According to transition-state theory on r2SCAN+rVV10, bis(ethylcyclopentadienyl)ruthenium adsorbed on a full inhibitor layer of bis(dimethylamino)dimethylsilane (bound by SiMe2(NMe2)2 → SiC4H12N* + C2H6N*; 1.1 per nm²), less one molecule per cell, on clean TiN(100) (1.78 nm² of surface per supercell) (remark: not checked against measurements; with estimated vibrations) has an Arrhenius activation energy E_a,des for desorption of the intact molecule, T = 250 °C of 1.02 eV, a log₁₀ of the Arrhenius prefactor for desorption of the intact molecule, in s⁻¹, at 250 °C of 18.2, a log10 of the rate constant for non-dissociative desorption in s⁻¹ at 150 °C of 6.1, a log10 of the rate constant for non-dissociative desorption in s⁻¹ at 250 °C of 8.4 and a log10 of the rate constant for non-dissociative desorption in s⁻¹ at 350 °C of 10.0. At the r2SCAN+rVV10+SOC level, isolated gold adatom on an unsupported 2H-WS2 monolayer (remark: such values missed their lab check) shows an E(0/+) - E_VBM of 0.03 eV, an E_CBM - E(0/+) of 1.68 eV, a vacuum-referenced (+1/0) charge transition level of -5.69 eV, an E(−/0) - E_VBM of 1.71 eV, an E_CBM - E(−/0) of 0.00 eV and a vacuum-referenced (0/-1) charge transition level of -4.01 eV. According to RPBE ΔSCF on r2SCAN+rVV10 geometries, a C atom (in C7H9Ru; bonded to H, 2 C and Ru; one of 4 alike) of the adsorbed product of the step Ru(EtCp)2 → Ru(EtCp)* + EtCp* on (2×2)-O/Ru(0001) (0.25 ML, hcp hollow) (adsorbed at a surface density of 0.99 × 10¹⁴ per cm²) (remark: not checked against measurements; the product may have lower forms) has a C 1s BE shift from Ru(EtCp)2 vapor (reference atom: C bonded to H, 2 C and Ru, with heavy neighbors at 1.43, 1.43 and 2.18 Å), with the work function of the surface before adsorption added of 0.12 eV. According to rev-vdW-DF2, single Bi adatom on a freestanding 1T-PtS2 monolayer has a stable defect charge q (E_F = midgap) of 0.00 e. At the ωB97M-V//ωB97X-D3(BJ) level, gaseous GeH4 (name: germane) shows a H 1s character of the vertically ionized orbital of 58 %, a Ge 4p character of the vertically ionized orbital of 38 %, a fraction of the orbital vacated by vertical ionization not spanned by the occupied free-atom shells of 4 % and an rms radius of the hole orbital for vertical ionization of 1.6 angstrom. At the B2GP-PLYP-D3(BJ)//ωB97X-D3(BJ) level, the gas-phase dissociative ionization e⁻ + MoCp2F → MoCp2⁺ + F + 2 e⁻ (remark: not checked against measurements) shows a thermodynamic threshold (T = 0 K) of 10.42 eV. According to r2SCAN on HSE06 geometries, W on In's site next to a vacancy of Zn in InGaZnO4 in P2/m (Ga and Zn ordered in rows, charge +2, spin 1/2, on the In site with 6 O at a mean 2.19 Å, about C1 symmetry, nucleus: W with 7 O at 1.80 to 2.38 Å, part of the defect, 4.26 Å from the atom with the most spin) (remark: transition-metal guests' couplings missed their lab check; not fully relaxed; the isotropic part lacks core polarization; in a test radical the isotropic part was over 25% off the all-electron value) has an axial hyperfine parameter b for ¹⁸³W (with A∥ = a + 2b) of -0.04 MHz. At the DFT-PBEsol level, the band of the Si-Si stretch of SiH3 bonded to Si (mixed with the motion of the slab's own bonds; one mode per cell) at the reacting site after the step SiH4(g) → SiH3* + H* (at an adatom and the nearest rest atom (bare Si and bare Si)) on clean Si(111)-2×2 with adatoms (computational cell 1.5 nm² in area) (remark: not checked against measurements; the product may have lower forms) shows an integrated IR absorption intensity per cell, polarised along the surface normal of 0.1 km/mol. According to scalar-relativistic MP2, a two-atom system of uncharged Co and Tc in free space (head-on approach along the lowest potential curve found, at the stated c.m. energy) (remark: not checked against measurements) has a distance of closest approach at 100 eV of 1.001 angstrom, a distance of closest approach at 300 eV of 0.799 angstrom, a distance of closest approach at 1000 eV of 0.600 angstrom and a distance of closest approach at 3000 eV of 0.4228 angstrom. According to DFT-HSE06, the Ti_Hf defect in a Mo(110)/monoclinic HfO2(010)/Mo(110) capacitor (O excess of 5.6 nm⁻²) (in m-HfO2, 3.2 Å from the outermost atomic plane of the electrode at interface 1, coordinated by 7 O, 9.4×10¹³ cm⁻²) (remark: one site in one model; only its sign was checked against measurements) has a ΔSBH for electrons (positive = increase in effective work function) of 0.04 eV. At the DFT-r2SCAN level, a Ga atom (bonded to 4 O; 3.51 Å from the defect) at interstitial H (charge +1; as a hydroxyl; nearest metals Ga at 2.4 Å, Ga at 2.5 Å, Ga at 2.8 Å, Ga at 3.3 Å and Ga at 3.3 Å) in amorphous Ga2O3 (remark: such values missed their lab check; a learned potential made the glass; includes a lasting rearrangement of the glass) shows a C_Q(⁷¹Ga) of -18.6 MHz and an EFG asymmetry parameter η of 0.50. According to DFT-r2SCAN, P on Si's site next to interstitial O in alpha-quartz SiO2 in P3221 (charge +1, C1 symmetry, local vibrational mode: the 2nd highest of 2, shared by the defect's P and O, in a phonon gap) (remark: its lab check passed, but had no case like this) has a wave number within the harmonic approximation of 922 cm⁻¹, a harmonic vibrational frequency with ¹⁸O substituted for ¹⁶O at the defect O atom of 905 cm⁻¹ and a harmonic LVM frequency (¹⁸O instead of ¹⁶O on one atom 1.47 Å away from the defect oxygen) of 904 cm⁻¹. According to scalar-relativistic Hartree-Fock, a two-atom system of uncharged Te and Tl in free space (pair energy minus the sum of the isolated-atom energies, lowest state found) (remark: not checked against measurements) has an interatomic potential at 0.9 Å of 583.9 eV, an interatomic potential at 1 Å of 372.5 eV and an interatomic potential at 1.1 Å of 238.3 eV. At the RPBE//r2SCAN+rVV10 level, the ligand transfer F* + Sn(acac)2 → acac* + SnF(acac), which hands acac to a top In atom (originally bonded to 3 O and 3 F) on fluorinated bixbyite In2O3(111) with 3.4 F/nm² (periodic surface cell, 1.78 nm² in area) (remark: r2SCAN+rVV10 missed its lab check on barriers; a higher saddle may lie on the way; a lower path may exist; the barrier may be largely the molecule's release from another site; the product has a lower form) shows an overall barrier including desorption (largest rise from any state to a later one) of 1.97 eV. At the r2SCAN+rVV10 level, a single Bi adatom on free-standing monolayer h-BN with a six-atom ring vacancy (where the atom settles on the sheet) shows a net Bader charge of Bi of 0.62 e, a Hirshfeld atomic spin moment, Bi of 0.82 μB, a spin moment of the whole cell (N↑ − N↓) of 1 μB and a shortest Bi-N distance of 2.17 angstrom. According to ωB97X-D3(BJ), the gas-phase abstraction Ir(MeCp)(cod) + CH3 → Ir(cyclo[C(CH2)CHCHCHCH])(cod) + CH4 (cod: 1,5-cyclooctadiene) has an activation entropy at 298 K and 1 bar relative to the separated reactants on the doublet surface of -146.4 J/(mol K) and a zero-point energy correction to the activation enthalpy from separated reactants (doublet pathway) of -2.4 kJ mol⁻¹. According to CCSD(T)//ωB97X-D3(BJ), the gas-phase electron-impact dissociative ionization e + IrCl3(OH) → IrCl2(OH)⁺ + Cl + 2e (remark: not checked against measurements) has a thermodynamic threshold (T = 0 K) of 11.42 eV. At the RPBE on r2SCAN geometries level, silver diffusing by the vacancy mechanism in titanium silicide (TiSi2) in Fddd (Ti-site substitutional–vacancy pair, vacancy also on the Ti site, a shortest and c longest axis) (remark: not checked against measurements) shows an E_b(solute–vacancy), with E_b > 0 for attraction of 0.40 eV. At the HSE06-D3(BJ)//r2SCAN+rVV10 level, the reaction Hf(acac)2* + 2 Cl* → Hf vacancy + HfCl2(acac)2(g) at a top Hf atom (originally bonded to 4 O and 3 Cl) on chlorinated monoclinic HfO2(-111) surface at a Cl coverage of 9.2 nm⁻² (periodic surface cell, 1.31 nm² in area) (remark: not checked against measurements; includes the strain of a crowded layer; may include a rearrangement of the surface) shows a desorption energy (E_des) of the etch product of 2.32 eV. At the HSE06 ΔSCF on r2SCAN+rVV10 geometries level, a Zn atom (in HOZn; bonded to O, and to 2 O of the surface) of the adsorbed product of the step O-ZnEt* + H2O → O-Zn(OH)* + C2H6 (earlier: ZnEt2 binds at O-H and loses Et as C2H6) on ZnO(0001) (wurtzite, hydroxylated, 5.6 bridging OH/nm²) (adsorbed at a surface density of 0.92 × 10¹⁴ per cm²) (remark: not checked against measurements; the slab has an unscreened polarization field; the product may have lower forms) shows a core-level Zn 2p3/2 binding-energy shift (relative to Zn bonded to 2 C in gaseous ZnEt2) of -3.23 eV. According to DFT-HSE06, an As dangling bond (back-bonded to two Ga and one In) with added F near the Al2O3/In0.5Ga0.5As(110) interface (1.0 Å deep in In0.5Ga0.5As from interface 2, the bottom (110) face of In0.5Ga0.5As in contact with Al2O3) (remark: one site in one model; the passivant doesn't stay bonded at the defect; the defect moves or rebonds away from this site) has a total spin moment in charge state -2 of 0.00 μB, a closest-neighbor bond length of the F atom, to Ga, charge state -2 of 1.919 angstrom and an intrinsic atomic orbital charge, F atom, q = -2 of -0.55 e. According to PBEsol on rescaled r2SCAN geometries, a substrate-free layer, 1.48 nm thick, parallel to the (110) plane of RuAl intermetallic in Pm-3m (7-atomic-layer-thick film) (remark: functionals differ widely on its moments) has a DOS at E_F of 0.808 states/(eV atom). According to RPBE//rev-vdW-DF2, MoO2Cl* on the Si-terminated hexagonal MoSi2(10-11) surface (remark: the same calculation in rev-vdW-DF2 missed its lab check) has an adsorbate binding energy (negative = attractive) of -3.24 eV and a formation energy ΔE_f with respect to solid molybdenum and gaseous HCl, H2O and H2 of -1.94 eV. According to DFT (LDA), wurtzite AlN with 16.7% Mg and 8.33% Ta on the cation sublattice ((0001) film, +2% epitaxial strain, one Al36Mg8Ta4N48 SQS supercell, single-domain state) (remark: not checked against measurements) has an e33 of 2.64 C/m², an e31 of -0.55 C/m², an e15 of -0.19 C/m² and an e31,eff of a substrate-clamped thin film of -2.04 C/m². According to DFT-PBEsol, Nb cluster with 5 atoms on W(110) (adsorption only, no surface reaction) (remark: the same calculation in r2SCAN+rVV10 missed its lab check) has an energy of the heaped or upright form less the flat-lying form of 1.33 eV. At the DFT-HSE06 level, SrAu2Ga2 intermetallic in P4/nmm (r2SCAN-relaxed structure) shows a v_F (Fermi-surface average) of 8.56 ×10⁵ m/s. According to DFT-r2SCAN, F at the coincidence boundary between Rh (111) and Ti (0001) (lowest-energy interstice, 1 solute/1.00 nm², 16:13 surface cells, 13.9° twist, 1.6% and 1.6% strain in Ti) (remark: not checked against measurements; an idealized interface, with no sites tried inside the Ti; a lower structure may exist) has a segregation energy relative to a substitutional site in bulk Rh (negative = favorable segregation) of -4.48 eV. According to harmonic transition-state theory on rev-vdW-DF2, Mo((CH3)3CNH)(NH3)* dissociation to Mo(NH3)* + (CH3)3CNH* on β-Mo2N(001) (Mo/N-terminated) (remark: this method missed its lab check on barriers) has a log10 of the rate constant of the forward reaction in s⁻¹ at 200 °C of 6.3, a log10 of the rate constant of the forward reaction in s⁻¹ at 300 °C of 7.6, a log10 of the rate constant of the forward reaction in s⁻¹ at 400 °C of 8.5 and a log10 of the reverse rate coefficient in s⁻¹ per surface site at 300 °C, for unit coverages of the reacting species of 9.0. At the rev-vdW-DF2 level, CH3CH2C(O)CHCHC/Rh(211) (remark: this method missed its lab check) shows an E_f [CH4(g)/H2O(g)/H2(g) reference] of 4.55 eV. According to B3LYP-D4/C-PCM, the aqueous oxidation of the Si-Si bond of Si(OH)F2-SiH3 (a cluster model of silicon) by peracetic acid (3 further explicit waters, etchant at 1 mol/L, multistep oxidation) (remark: this method missed its lab check) has an increase in Gibbs energy at 25 °C across the pair of points setting the barrier in ωB97M-V of 35.3 kJ mol⁻¹. According to ωB97X-D3(BJ), the gas-phase reaction NH3 + cyclo[OSiH2OSiH2] → NH2SiH2OSiH2OH (second reactant: a molecular model of a siloxane ring of two Si; surface modeled: silica) has a length of the first reactant's hydrogen–nitrogen bond undergoing reaction of 1.01 angstrom, a first-reactant Mayer bond order for the H–N bond that undergoes reaction of 1.00, a d(Si–O) of the reacting bond in the second reactant of 1.68 angstrom, a Mayer's bond order for the reacting silicon-oxygen bond in the second-listed reactant of 1.06 and a q_Hirshfeld(Si) at the reaction site in reactant 2 of 0.5 e. At the RPBE level, Al substituting for Co at the Σ9 (221)[1-10] symmetric tilt grain boundary in fluorite CoSi2 (solute concentration at the boundary of 1 atom/1.27 nm²) (remark: not checked against measurements; the fracture surfaces are metastable) shows an effect of solute on work of separation, per solute atom, Rice-Wang (positive = cohesion-enhancing, negative = embrittling), ground-state solute site on either fracture surface of -0.83 eV.